First-principles data

- 2H-WSe₂, Mo-P pair (Mo_W–P_Se), 2H polytype, lattice fixed to experiment, defect charge -1, point group Cs: RPBE mean P–W distance (defect P to 2 W neighbours) 2.447 angstrom